Simulation summary

Al3B2P3As2 (R3m, #160), neutral V_Al (next to 4 P), 70-atom host supercell, chemical potentials taken from the elemental phases / DFT (LDA) (remark: doubtful: it includes the strain energy of another functional's geometry) / defect formation energy 3.6 eV
BaVRuO6 (P312, #149) / r2SCAN+D3(BJ)-ATM (remark: not the ground state; doubtful) / me* 1.39 m_0
CeY3Ag8In4 (Pm-3m, #221) / PET-OMat-S (machine-learned potential) / bulk modulus B0 70 GPa
ScHfCu(1 0 0) surface (P4/nmm, #129), thickness t = 6.3 Å / DFT-r2SCAN / average nearest-neighbour interatomic distance 2.708 Å / separation of the film's two opposite outermost atomic planes 4.668 Å / minimum interatomic distance 2.666 Å
SnGe6Si (Cm, #8), neutral V_Ge (site 1 of 12), 32-atom host supercell, chemical potentials taken from the elemental phases / PET-OMat-S (machine-learned potential) / defect formation energy 1.9 eV
La3Pt4Zn2Cd2 (Imm2) / DFT-PBEsol / E_form -0.8 eV atom⁻¹
TiMo2NbS8 (Imm2, #44) / r2SCAN+D3(BJ) / density of states within about 0.4 eV of the Fermi energy 0.192 states/eV per atom / spin polarization ratio near the Fermi energy 29.87 % / largest on-site spin moment 0.409 μ_B
SrMg2In6 (Immm), neutral Sr vacancy, 36-atom cell, from the pure elements / DFT-PBEsol / defect formation energy 2.3 eV
HfPdNiAl (P-6m2, #187), neutral Al_Pd, 32-atom host supercell, chemical potentials taken from the elemental phases / r2SCAN+rVV10 / defect formation energy 0.7 eV
Sn2BiTaO6 (R3, #146), Al_Sn (site 2 of 2), on 1 of 8 sublattice sites / rMS-RPBEl (remark: doubtful: it includes the strain energy of another functional's geometry) / ΔE_sub -1.0 eV
NbAu (P4/mmm, #123) / OFR2 / density of states within about 0.2 eV of the Fermi energy 0.826 states/eV per atom / Fermi velocity averaged over the Fermi surface 5.527 10⁵ m/s
SnGe14Si (R3m, #160), neutral H_i, periodic cell with 48 atoms / DFT-HSE06 (remark: doubtful) / net magnetic moment of the simulation cell (spin only) 0.500 μ_B / largest on-site spin moment 0.040 μ_B
TaPd (P4/nmm, #129), Na_Ta, on 1 of 16 sublattice sites / PET-OMAD-S (machine-learned potential) / ΔE_sub 2.5 eV
Y2C3N6 (C2/m, #12) / DFT-PBEsol / bulk modulus B0 109 GPa
TaTi2W4Cr (C2/m, #12) / DFT-HSE06 / theoretical electronic band gap 0.0 eV
Sn5Ge3Si4 (Pm, #6), Bi_Sn (site 5 of 5), on 1 of 10 sublattice sites / DFT (LDA) / density of states within about 0.4 eV of the Fermi energy 0.185 states/eV per atom
CuAl2-type FeSn2, Rh_Fe, on 1 of 8 sublattice sites / PET-OMat-S (machine-learned potential) (remark: not the ground state) / ΔE_sub -1.0 eV
Ba2ZnGa3Al4 (P-4m2, #115), neutral Al_Ga (4-fold site), 30-atom host supercell, chemical potentials taken from the elemental phases / DFT-r2SCAN / defect formation energy 0.3 eV
AgInSe2O8 (C2/m, #12) / GAM / me* 0.42 m_0
TiMo5Pt2 (P-4m2, #115) / DFT-r2SCAN / density of states within about 0.4 eV of the Fermi energy 0.973 states/eV per atom
kyanite (Al2SiO5), Bi incorporated on the Al sublattice (site 4 of 4), 1 out of 8 / DFT-PBEsol (remark: doubtful: the cell isn't fully relaxed) / ΔE_sub 7.1 eV
YIr3 (C2/m, #12), neutral H_i, 36-atom supercell, Y-rich conditions / DFT-PBEsol / defect formation energy 0.2 eV
Y5TeSe5 (P-1, #2), neutral V_Y (site 2 of 3), periodic cell with 33 atoms / MGGAC / density of states within about 0.4 eV of the Fermi energy 0.294 states/eV per atom
Rb2NiCl5 (I4mm, #107), Ba_Rb, on 1 of 8 sublattice sites / DFT-HSE06 / theoretical largest gap near EF 0.940 eV / theoretical energy separation between the highest filled and lowest empty states 0.228 eV / net magnetic moment of the simulation cell (spin only) 5 μ_B / largest on-site spin moment 1.483 μ_B